Computed values

| formula | theory | remark | result |
|---|---|---|---|
| volume diffusion of tin in copper | r²SCAN | this method missed its lab check | activation energy including any defect formation 1.68 eV |
| H diffusion along the Σ7 (0001) twist grain boundary in hcp Ru | RPBE | the same calculation in r2SCAN missed its lab check | activation energy including any defect formation (along [3-1-20]) 0.56 eV; activation energy including any defect formation (along [-15-40]) 0.56 eV; activation energy in the easiest direction minus the bulk's 0.07 eV; activation energy in the easiest direction minus the bulk's, plus the segregation energy -0.12 eV |
| F migration along the Σ9 (114)[1-10] symmetric tilt GB of bcc Mo | GGA-PBEsol | the same calculation in r2SCAN missed its lab check | activation energy including any defect formation (along [1-10]) 0.77 eV; activation energy including any defect formation (along [22-1]) 3.04 eV; activation energy in the easiest direction minus the bulk's 0.12 eV; activation energy in the easiest direction minus the bulk's, plus the segregation energy -2.55 eV |
| diffusive transport of chlorine along the Σ3[1-10](112) symmetric tilt GB in rhodium (fcc) | RPBE | the same calculation in r2SCAN missed its lab check | activation energy including any defect formation (along [1-10]) 1.33 eV; activation energy including any defect formation (along [11-1]) 2.01 eV |
| diffusive transport of tungsten along the Σ3[1-10](111) symmetric tilt GB in iridium (fcc) | GGA-PBEsol | the same calculation in r2SCAN missed its lab check | activation energy including any defect formation (along [1-10]) 4.41 eV; activation energy including any defect formation (along [11-2]) 4.41 eV; activation energy in the easiest direction minus the bulk's -0.76 eV; activation energy in the easiest direction minus the bulk's, plus the segregation energy -0.84 eV |